Crystal  Case  Method  Remark  Result
hydroxylated α-Al2O3(0001) slab bearing 15.3 bridging OH per square nanometer of surface  band of the bend of OH bonded to three Al (the higher in wavenumber of 2 such; one mode per cell) at the reacting site after the step O-SiMe3* + AlMe3 → O-AlMe2* + SiMe4 (earlier: SiMe3(NMe2) binds at O-H and loses NMe2 as HNMe2), 1.4 nm² per periodic cell  r2SCAN+rVV10  not checked against measurements; the product may have lower forms  infrared intensity per cell for polarization perpendicular to the surface 30 km/mol
WBr5(ads) on Si-terminated t-WSi2(112) with preadsorbed Si (14.5 nm⁻²)  slab cell with a surface area of 1.24 nm²  rev-vdW-DF2  it may split as it lands; the search may have missed a lower arrangement of the layer  shortest W-Si distance (adsorbate W, surface Si) 2.52 Å; shortest Br-Si distance (adsorbate Br, surface Si) 2.40 Å; maximum W-Br bond length within the adsorbate 2.75 Å